Simulation summary

ordered Sn0.5Ge0.5Se2 (C2/m), atomically thin sheet, layer count 1
functional: r2SCAN+rVV10
remark: doubtful: it includes the strain energy of another functional's geometry
formation energy: -0.2 eV per atom